Calculations on a neutral Mg antisite on the S site in alpha-MgSO4 (36-atom cell) with MS2 (remark: doubtful: the run may have ended in a false, metastable or unconverged electronic or spin state) yield a net magnetic moment of the simulation cell (spin only) of 4 Bohr magnetons and a maximum spin magnetic moment on a single atom of 0.738 Bohr magnetons.
With r2SCAN+SOC, we obtain for a sheet of MoReS4 [Pm] (2 layers) a work function of 4.59 eV.
With HSE06@PBE, we obtain for ordered GaAs0.8Sb0.2 [Cm] a computed largest gap near EF of 1.005 eV and a computed E_LUMO − E_HOMO of 1.005 eV.
With PBE0, we obtain for a (100)-oriented surface of Sc2S2Se [I-4m2] (7.5 Å film) a computed direct band gap of 2.011 eV.